Calculated properties

Q: What does LAK on r2SCAN geometries give for an O atom (bonded to 3 In and 1 Zn; 3.64 Å from the defect) at an O vacancy (charge 0; the missing O was bonded to 2 In and 1 Ga; nearest metals Ga at 1.8 Å, In at 1.8 Å, In at 2.7 Å, Ga at 2.9 Å and Zn at 3.3 Å) in reduced-density amorphous InGaZnO₄ (ρ = 5.53 g cm⁻³) (remark: such values missed their lab check; a learned potential made the glass)?
A: The quadrupole coupling C_Q of ¹⁷O is 2.13 MHz.